w-Zn0.67Mg0.33O:Ca with Ca at 4.17% of cation sites, fully relaxed, single Zn30Mg16Ca2O48 SQS by DFT-LDA (remark: not checked against measurements) → lattice parameter a 3.228 angstrom, c-axis lattice constant 5.119 angstrom
slab of Ge(111) whose top-layer atoms are each capped with one Cl, etch step (*Ge)3GeCl + HF(g) → (*Ge)3GeF + HCl(g) (HF replacing Cl), supercell cross-section 1.25 nm² by r²SCAN+rVV10 → Ge-F distance at the transition state (a bond that the reaction forms) 2.00 Å, Cl-H distance at the transition state (a bond that the reaction forms) 1.45 Å, fluorine–hydrogen separation in the transition state for the bond that breaks 1.25 angstrom, germanium–chlorine separation in the transition state for the bond that breaks 2.68 angstrom, TS imaginary frequency (lower bound) 422 1/cm